{"formula": "AgInP2O7", "sg": "P2_1/c", "case": "(1 0 0) facet, O termination above O and P", "xc": "r²SCAN", "outward relaxation of surface O atoms relative to the slab center [Å]": -0.04}
{"formula": "YCuZn", "sg": "C2/m", "case": "(2 0 -1) facet, Y termination above Zn", "xc": "r²SCAN", "outward relaxation of surface Y atoms relative to the slab center [Å]": -0.08}
{"formula": "MgFeCrO4", "sg": "Imma", "case": "(1 1 0) facet, a half-occupied layer of Mg termination above 2 O", "xc": "r2SCAN+U", "outward relaxation of surface Mg atoms relative to the slab center [Å]": -0.85}
{"formula": "NiPd3", "sg": "P4/mmm", "case": "(1 0 2) facet, Pd termination above NiPd", "xc": "r²SCAN", "outward relaxation of surface Pd atoms relative to the slab center [Å]": -0.02}
{"formula": "RhSi3P3", "sg": "P2_1", "case": "(1 0 1) facet, Si termination above 2 P", "xc": "r²SCAN", "outward relaxation of surface Si atoms relative to the slab center [Å]": -1.00}
{"formula": "TeSe", "sg": "I4/mmm", "case": "(0 0 1) facet, Se termination above Te", "xc": "r2SCAN+rVV10", "outward relaxation of surface Se atoms relative to the slab center [Å]": -0.07}
{"formula": "face-centered cubic Au", "case": "(1 1 0) facet, a half-occupied layer of Au termination above Au", "xc": "r²SCAN", "outward relaxation of surface Au atoms relative to the slab center [Å]": -0.29}
{"formula": "La2Al2I", "sg": "P6_3/mmc", "case": "(10-10) facet, Al2I termination above 4 La", "xc": "r2SCAN+rVV10", "outward relaxation of surface Al atoms relative to the slab center [Å]": 0.05, "outward relaxation of surface I atoms relative to the slab center [Å]": -0.09}
{"formula": "Ca2MnHfO6", "sg": "P2_1/c", "case": "(1 0 -1) facet, O termination above O and O", "xc": "r2SCAN+U", "outward relaxation of surface O atoms relative to the slab center [Å]": -0.25}
{"formula": "TiVN2", "sg": "P4/mmm", "case": "(1 1 0) facet, TiVN2 termination above TiVN2", "xc": "r²SCAN", "outward relaxation of surface V atoms relative to the slab center [Å]": -0.15, "outward relaxation of surface N atoms relative to the slab center [Å]": 0.04, "outward relaxation of surface Ti atoms relative to the slab center [Å]": -0.10}
{"formula": "AgAlTeSe", "sg": "Cc", "case": "(0 1 0) facet, AgTe termination above AlSe", "xc": "r2SCAN+rVV10", "outward relaxation of surface Ag atoms relative to the slab center [Å]": -0.70, "outward relaxation of surface Te atoms relative to the slab center [Å]": 0.53}
{"formula": "Ba5In5O12", "sg": "P-1", "case": "(0 1 0) facet, a half-occupied layer of InO termination above BaO", "xc": "r²SCAN", "outward relaxation of surface In atoms relative to the slab center [Å]": 0.19, "outward relaxation of surface O atoms relative to the slab center [Å]": -0.51}
{"formula": "ordered Ba0.5Sr0.5GaSi", "sg": "P-3m1", "case": "(10-10) facet, Ga (out of GaSi) termination above Si (out of GaSi) and BaSr", "xc": "r²SCAN", "outward relaxation of surface Ga atoms relative to the slab center [Å]": 0.03}
{"formula": "TlNdTe2", "sg": "R-3m", "case": "(10-110) surface, ending in Te over TlNd", "xc": "r2SCAN+rVV10", "outward relaxation of surface Te atoms relative to the slab center [Å]": -0.05}
{"formula": "Y4Al2O9", "sg": "P2_1/c", "case": "(1 1 0) facet, O (out of 3 O) termination above Y, 2 O (out of 3 O) and O", "xc": "r²SCAN", "outward relaxation of surface O atoms relative to the slab center [Å]": -0.38}
{"formula": "NdRhSi2", "sg": "Cmcm", "case": "(0 1 0) facet, Si termination above Nd", "xc": "r²SCAN", "outward relaxation of surface Si atoms relative to the slab center [Å]": -0.13}
{"formula": "pyrite-type SiAs2", "sg": "Pa-3", "case": "(2 0 1) facet, As termination above As and 2 Si", "xc": "r²SCAN", "outward relaxation of surface As atoms relative to the slab center [Å]": -0.05}
{"formula": "La2CrN4", "sg": "Pnma", "case": "(101) surface, ending in 2 N over La", "xc": "r²SCAN", "outward relaxation of surface N atoms relative to the slab center [Å]": -0.18}
{"formula": "ZnAl2Se2S2", "sg": "C2", "case": "(0 0 1) facet, a half-occupied layer of AlSe2 termination above ZnAlS2", "xc": "r²SCAN", "outward relaxation of surface Al atoms relative to the slab center [Å]": -0.41}
{"formula": "M'-YTaO4", "case": "(0 1 0) facet, 2 O termination above Y", "xc": "r²SCAN", "outward relaxation of surface O atoms relative to the slab center [Å]": -0.01}
{"formula": "ZrVO4", "sg": "P2/c", "case": "(0 0 1) facet, O termination above O and ZrV", "xc": "r2SCAN+U", "outward relaxation of surface O atoms relative to the slab center [Å]": -0.06}
{"formula": "PbSe", "sg": "P6_3mc", "case": "(10-10) facet, Se termination above 2 Pb", "xc": "r2SCAN+rVV10", "outward relaxation of surface Se atoms relative to the slab center [Å]": -0.15}
{"formula": "YZnGa", "sg": "P63/mmc", "case": "(10-10) surface, ending in half a plane of Y over ZnGa", "xc": "r²SCAN", "outward relaxation of surface Y atoms relative to the slab center [Å]": -0.26}
{"formula": "TlCdBr3", "sg": "Pnma", "case": "(1 0 2) facet, Tl termination above Br", "xc": "r2SCAN+rVV10", "outward relaxation of surface Tl atoms relative to the slab center [Å]": -0.33}
{"formula": "LaSb5O12", "sg": "R-3m", "case": "(10-14) facet, a half-occupied layer of Sb termination above SbO", "xc": "r²SCAN", "outward relaxation of surface Sb atoms relative to the slab center [Å]": -0.45}
{"formula": "SrCu3O4", "sg": "Cmmm", "case": "(0 0 1) facet, a half-occupied layer of Sr termination above Cu3O4", "xc": "r²SCAN", "outward relaxation of surface Sr atoms relative to the slab center [Å]": -0.23}
{"formula": "beta-K2CrO4", "case": "(0 1 0) facet, O termination above K2CrO2", "xc": "r²SCAN", "outward relaxation of surface O atoms relative to the slab center [Å]": -0.12}
{"formula": "BaSb2B4O12", "sg": "C2/c", "case": "(0 0 1) facet, a half-occupied layer of Sb termination above O", "xc": "r²SCAN", "outward relaxation of surface Sb atoms relative to the slab center [Å]": 0.01}
{"formula": "ordered In0.875Al0.125Sb", "sg": "F-43m", "case": "(1 0 0) facet, a half-occupied layer of In termination above 4 Sb", "xc": "r2SCAN+rVV10", "outward relaxation of surface In atoms relative to the slab center [Å]": -1.41}
{"formula": "CsOH·3H2O", "sg": "P2_1/c", "case": "(0 0 1) facet, H termination above H", "xc": "r2SCAN+rVV10", "outward relaxation of surface H atoms relative to the slab center [Å]": 0.26}
{"formula": "MgPd5", "sg": "Cmmm", "case": "(1 3 1) facet, MgPd5 termination above MgPd5", "xc": "r²SCAN", "outward relaxation of surface Pd atoms relative to the slab center [Å]": -0.03, "outward relaxation of surface Mg atoms relative to the slab center [Å]": 0.01}
{"formula": "Ba2ZnO2F2", "sg": "I4/mmm", "case": "(1 0 5) facet, a half-occupied layer of O termination above BaF", "xc": "r²SCAN", "outward relaxation of surface O atoms relative to the slab center [Å]": -0.18}